Computed values

ZnInAlS4 [I-4] (+3% biaxial strain in the (100) plane) was studied in PBEsol, where its cell volume per atom equals 22.7 Å^3/atom. Within PBEsol, AgNi7 [P4/mmm] is found to have a magnetic moment per atom of 0.52 μB/atom. B3 BeS (-2% biaxial strain in the (110) plane) was studied in GW (G0W0 from PBEsol), where its calculated band gap equals 4.13 eV. In experiments on unstrained BeS (F-43m), the band gap is 5.5 eV. Within r²SCAN, LaCuSb [P6_3/mmc] is found to have a calculated density of 7.232 g/cm^3, a mean NN distance of 2.817 Å, an a-axis lattice constant of 4.398 Å, a unit-cell edge length c of 8.890 Å and a Cu-site bond length averaged over the 3 nearest neighbours of 2.539 Å. Within r2SCAN+SOC, LaPdInGa2 [I-4m2] is found to have a cell volume per atom of 21.0 Å^3/atom. Within MGGAC, CoAg3C6As6 [P-31m] (remark: doubtful) is found to have a harmonic mean of the directional hole effective masses of 1.512 m0. Nb3Sc2Zn [P4/mmm] was studied in LDA, where its formation enthalpy equals 0.09 eV atom⁻¹. B19 MoRh (+1.2% uniaxial strain along [010]) was studied in PET-OMAD-S (machine-learned potential) (remark: without LO-TO splitting), where its highest Γ-point phonon frequency equals 213 cm^-1. Pb2BiNbO6 [C2/m] was studied in HLE17, where its electron effective mass m* equals 0.72 m0. ZrRuZnIn [F-43m] was studied in r²SCAN, where its cell volume per atom equals 17.3 Å^3/atom. InGaN2 [P3m1] (-3% uniaxial strain along [0001]) was studied in PBEsol, where its cell volume per atom equals 13.2 Å^3/atom. Within MS2, GaAl3As3Sb [P3m1] (-2.4% biaxial strain in the (0001) plane) is found to have a strain energy of 14.60 meV atom⁻¹ and an average of the two in-plane principal stresses (tension taken as positive) of -4.081 GPa. Within r2SCAN50, Sc2NiPtSb2 [P-4m2] (remark: doubtful: it includes the strain energy of another functional's geometry) is found to have a ΔH_mix relative to ScPtSb (F-43m) and ScNiSb (F-43m) of 19.61 meV atom⁻¹. LiNbO2 [P63/mmc] (+2% uniaxial strain along [11-20]) was studied in MN12-SX, where its calculated band gap equals 2.30 eV. stannite Cu2CdSnSe4 [I-42m] was studied in HSE06, where its formation enthalpy equals -0.50 eV atom⁻¹. HfSiO4 [P63mc] was studied in HSE06+BSE, where its lowest direct exciton binding energy equals 1.190 eV and its index of refraction at 589 nm (excitons included) equals 1.574.